1. Si<sub>0.5</sub>Ge<sub>0.5</sub>(100)-(2×1) slab with one H adsorbed on each atom of the surface dimers, reaction Si-H* + AsH3 → Si-AsH2* + H2, A = 1.22 nm² per cell: HSE06-D3(BJ)//r²SCAN+rVV10 (remark: r2SCAN+rVV10 missed its lab check on barriers; one random arrangement of the alloy) activation barrier from the adsorbed state 2.09 eV, E<sub>TS</sub> relative to the separated reactants 1.73 eV
2. HNMe2-adsorbed clean Rh(111) slab, associative (non-dissociative) adsorption at 1.01 nm⁻²: vdW-DF2 (remark: the same calculation in r2SCAN+rVV10 missed its lab check) adsorption energy E<sub>ads</sub> (negative = exothermic) -1.07 eV
3. Hf in place of one Ir atom 0.8 Å below the Si-terminated IrSi(011) surface, axes b < a < c: BEEF-vdW on rescaled rev-vdW-DF2 geometries (remark: the same calculation in rev-vdW-DF2 missed its lab check on pure metals) formation energy of substitutional Hf on the Ir site (referenced to the elemental solids) 0.43 eV
4. InP(100)-(2×2), ending in P dimers with one H each, surface In atom (bonded to 4 P; 1.6 Å below the surface's top heavy atom; one of 8 alike): PBEsol ΔSCF on r²SCAN+rVV10 geometries (remark: its lab check passed, but had no case like this; its calibration, in a metal, may not carry over) vacuum-referenced In 3d5/2 core-level binding energy calibrated against one experimental peak 448.93 eV
5. dissociation of adsorbed cyclo[C(C(C)(CH<sub>2</sub>))CHCHCCHCH] into cyclo[C(C(C)(CH))CHCHCCHCH]* and H* on Ru(10-11): harmonic transition-state theory on rev-vdW-DF2 (remark: this method missed its lab check on barriers) log10 of the forward rate constant in s⁻¹ at 200 °C 6.1, log10 of the forward rate constant in s⁻¹ at 300 °C 7.4, log10 of the forward rate constant in s⁻¹ at 400 °C 8.3, base-10 logarithm of the per-site reverse rate constant in s⁻¹ at 300 °C and unit coverages 5.9
6. the reaction W(CH3)2(CH)* → W(CH3)2* + CH* on W(110): optB88-vdW//rev-vdW-DF2 (remark: the same calculation in rev-vdW-DF2 missed its lab check; the saddle has no imaginary mode on a rigid slab; the barrier may be too low, as DFT didn't follow the whole path) activation energy from the adsorbed reactant 0.41 eV
7. gaseous AlMe(NMe2)2, name: bis(dimethylamido)(methyl)aluminium: ωB97X-D3(BJ) zero-point energy correction 5.491 eV
8. gas-phase oxidative addition of H<sub>2</sub>O to RhCl(CO)<sub>2</sub> to form RhH(OH)Cl(CO)<sub>2</sub>: r²SCAN-D4//ωB97X-D3(BJ) (remark: the same calculation in ωB97M-V missed its lab check on transition metals' reaction enthalpies) ΔH<sub>rxn</sub> at 298 K 7.6 kJ/mol
9. missing O atom near the interface of amorphous Al<sub>2</sub>O<sub>3</sub> with amorphous InGa<sub>3</sub>Zn<sub>2</sub>O<sub>8</sub>, 2.0 Å into the amorphous Al2O3 from interface 1, total charge +1, reaction: H in the O vacancy → the vacancy + H on a nearby anion: r2SCAN (remark: one path at one site in one model; not checked against measurements) forward reaction barrier 2.42 eV
10. adlayer of Me-amd on Ni-terminated δ-Ni2Si(100) (axes b < a < c), 1.05 nm² cell, Me-amd: N,N'-dimethylacetamidinate: rev-vdW-DF2 work function Φ at 3.8 nm⁻² 2.44 eV, q<sub>Bader</sub> per adsorbate (average, 3.8 nm⁻²) -0.72 e
11. amorphous In-Ga oxide (In:Ga = 2:1), O atom (bonded to 3 In and 1 Ga; 3.40 Å from the defect) at interstitial H (charge -1; as H on metal; nearest metals Ga at 1.8 Å, In at 1.8 Å, In at 2.9 Å, Ga at 3.0 Å and Ga at 3.3 Å): r2SCAN (remark: such values missed their lab check; a learned potential made the glass; usually not the lowest form at this charge) ¹⁷O QCC (C_Q) 3.13 MHz, EFG tensor asymmetry 0.57
12. a-In–Ga–Zn–O with cation ratio In:Ga:Zn = 2:1:3, O atom (bonded to 1 In, 1 Ga and 2 Zn at 1.89 to 2.52 Å), quenched structure 1, no defects: r²SCAN with semicore states (remark: such values missed their lab check; a learned potential made the glass; the sign means little, as η is near 1) ¹⁷O QCC (C_Q) 3.41 MHz
13. perovskite SrTiO3 with 1 Zr for Ti in 4 formula units, stress-free, space group P1: r²SCAN+rVV10 (remark: not checked against measurements; its symmetry isn't settled) relative contribution of O orbitals to the VB edge 0.98, Ti contribution to the conduction band minimum 0.94
14. a-In–Ga–Zn–O with cation ratio In:Ga:Zn = 5:1:6, Zn atom (bonded to 4 O; 2.61 Å from the defect) at an O vacancy holding one H (charge +1; as H on metal; the missing O was bonded to 2 In and 2 Zn; nearest metals Zn at 2.2 Å, In at 2.2 Å, Zn at 2.6 Å, Zn at 2.6 Å and In at 2.7 Å): r2SCAN (remark: not checked against measurements; a learned potential made the glass; without the cell's charged background, about 0.2 eV higher per unit of positive charge; with the core hole its sign may differ) initial-state Zn 1s core-level binding energy shift relative to the Zn average in the defect-free film -0.12 eV, initial-state zinc 1s core-electron binding energy minus that of the same atom without the defect -0.01 eV
15. adjacent S vacancies on opposite sides of the layer in free-standing monolayer 1T-SnS<sub>2</sub>: rev-vdW-DF2 (remark: depends on the cell's size; not checked against measurements) E<sub>form</sub> of the neutral defect relative to bulk α-S 1.99 eV, formation energy of the neutral defect under Sn-rich conditions 0.88 eV, formation energy of the neutral defect under S-rich conditions 1.99 eV
16. amorphous SiO2 with 4.1 OH per nm², Zr atom (in a molecule with no bond to the surface; bonded to 4 N) of intact adsorbed Zr(NEtMe)4, coverage 0.69 per nm²: r²SCAN ΔSCF on r²SCAN+rVV10 geometries (remark: its lab check passed, but had no case like this; one small patch, and a learned potential made the glass; the surface is metastable, as it has a lower form; its calibration, in a metal, may not carry over; at best metastable, as a reacted form is lower; less sure for a transition metal in a compound) Zr 3d5/2 binding energy (referenced to the vacuum level of the adsorbate-free surface, calibrated to one measured line) 186.00 eV
17. beta-Ga<sub>2</sub>O<sub>3</sub>, Sc at the Ga position, octahedral Ga site, neutral charge state, defect concentration 1 × 10²⁰ cm⁻³, directionally averaged: HSE06 (partly with r²SCAN force constants) + T-matrix and Boltzmann transport (remark: the same calculation in r2SCAN missed its lab check) 200 K lattice thermal conductivity 26.3 W/mK, 400 K lattice thermal conductivity 11.4 W/mK, 600 K lattice thermal conductivity 7.44 W/mK
18. clean (010)-oriented NiSi surface (Pnma convention, b shorter than a and c), O atom (bonded to C, and to Si of the surface) of intact adsorbed CO2, coverage = 0.89/nm2: r²SCAN on r²SCAN+rVV10 geometries (remark: the thin slab distorts; the surface is metastable, as it has a lower form) Bader charge on O in the ground state -1.36 e, O Bader charge (core-hole state, incl. hole charge) -0.83 e, core-hole-induced increase in the adsorbate's Bader electron count (overestimates CT) 0.50
19. dissociation of adsorbed CH<sub>4</sub> into adsorbed CH<sub>3</sub> and H on I-precovered Ir(111) (5.8 I atoms per nm²), in-plane cell area 1.03 nm²: rev-vdW-DF2 (remark: not checked against measurements) reaction energy at infinite separation of the adsorbed species 0.06 eV
20. gas-phase dissociation GaMeBr → GaBr + CH3: r²SCAN-D4//ωB97X-D3(BJ) (remark: not checked against measurements) bond strength (BDE, 0 K) 0.89 eV
21. gas-phase dissociative electron attachment e⁻ + GaEt2Cl → GaEtCl⁻ + C2H5: r²SCAN-D4//ωB97X-D3(BJ) (remark: not checked against measurements) thermochemical threshold at 0 K 0.94 eV
22. Si<sub>2</sub>(a) → 2 Si(a), CoAl(110), Al/Co termination: harmonic transition-state theory on RPBE//rev-vdW-DF2 log10 of the forward rate constant in s⁻¹ at 200 °C 7.7, log10 of the forward rate constant in s⁻¹ at 300 °C 8.6, log10 of the forward rate constant in s⁻¹ at 400 °C 9.2, base-10 logarithm of the per-site reverse rate constant in s⁻¹ at 300 °C and unit coverages 8.1
23. gaseous ZrF4(NHMe2)⁺, doublet, in loosely held pieces, cation of: (dimethylamine)tetrafluorozirconium: ωB97X-D3(BJ) zero-point energy correction 2.716 eV
24. initially unpassivated, dimerized diamond (100) in the symmetric (2×1) structure, after adsorbing 2.0 hydrogen atoms per nm², surface area of 1.01 nm² per cell: HSE06//r²SCAN+rVV10 (remark: r2SCAN+rVV10 missed its lab check on level shifts; r2SCAN+rVV10's magnetism here may be an artefact) valence band maximum of the slab relative to vacuum -6.03 eV, conduction band minimum of the slab relative to vacuum -3.49 eV